Calculated properties

With r²SCAN, we obtain for SrTiF6 [R-3m] an elastic constant (C11) of 102 GPa, an elastic constant (C12) of 64.9 GPa, an elastic constant (C13) of 35.6 GPa, an elastic constant (C33) of 133 GPa, an elastic constant (C44) of 21.8 GPa and an elastic constant (C14) of 3.9 GPa. With r²SCAN, we obtain for Ti3PdN [Imma] an elastic constant (C44) of 89.9 GPa and an elastic constant (C66) of 80.3 GPa. Calculations on double perovskite Ca2FeIrO6 with r2SCAN+U yield an elastic constant (C46) of -5.0 GPa. With r2SCAN+U, we obtain for orthorhombic LuCrO3 an elastic constant (C44) of 89.7 GPa, an elastic constant (C55) of 124 GPa and an elastic constant (C66) of 125 GPa. With r²SCAN, we obtain for half-Heusler ZrRhSb an elastic constant (C11) of 237 GPa, an elastic constant (C12) of 104 GPa and an elastic constant (C44) of 71.1 GPa. Calculations on BaPt(CN)4·4H2O [C2/c] with r2SCAN+rVV10 yield an elastic constant (C44) of 7.2 GPa, an elastic constant (C55) of 10.1 GPa, an elastic constant (C66) of 10.0 GPa, an elastic constant (C15) of 9.2 GPa, an elastic constant (C25) of 1.0 GPa and an elastic constant (C35) of 1.2 GPa. Calculations on AuRhSe4 [P2/m] with r²SCAN yield an elastic constant (C44) of 41.7 GPa, an elastic constant (C55) of 25.3 GPa, an elastic constant (C66) of 42.1 GPa, an elastic constant (C15) of 2.9 GPa, an elastic constant (C25) of -17.3 GPa and an elastic constant (C35) of -9.2 GPa. Calculations on Co2GeO3 [P-1] with r2SCAN+U yield an elastic constant (C11) of 145 GPa, an elastic constant (C12) of 37.5 GPa, an elastic constant (C13) of 63.0 GPa, an elastic constant (C22) of 76.8 GPa, an elastic constant (C23) of 69.4 GPa and an elastic constant (C33) of 170 GPa.